Calculated properties

Ba4CuN3 in No. 12
functional: DFT-r2SCAN
ρ_calc: 5.64 g/cm3
energy above the lowest-energy combination of other phases: 71 meV atom⁻¹
atomization energy per atom: 3.81 eV per atom